crystal, case, theory, remark, ⁶⁷Zn C_Q [MHz], asymmetry ηQ of the quadrupole coupling tensor
amorphous In-Zn mixed oxide with a molar In-to-Zn ratio of 1:5, "Zn atom (bonded to 4 O; 3.66 Å from the defect) at interstitial H (charge -1; as a hydroxyl; nearest metals Zn at 2.3 Å, Zn at 2.4 Å, Zn at 2.4 Å, Zn at 2.5 Å and In at 2.8 Å)", r²SCAN, "such values missed their lab check; a learned potential made the glass; it may ionize in a larger cell; metals trap two of the electrons, and in HSE06 such forms are almost never as stable as charge +1", 28.6, 0.44